Q: What does vdW-DF2 give for CoCp2 adsorbed on bare Rh(111) (coverage 1.01 per nm², intact) (remark: the same calculation in r2SCAN+rVV10 missed its lab check; the clean slab may have lower forms)?
A: The adsorbate binding energy Eb (more negative = stronger binding) is -1.14 eV.

Q: What does vdW-DF2 give for H2S on an initially clean (110) surface of NiAl (coverage 1.08 per nm², intact) (remark: the same calculation in r2SCAN+rVV10 missed its lab check)?
A: The adsorbate binding energy Eb (more negative = stronger binding) is -0.19 eV.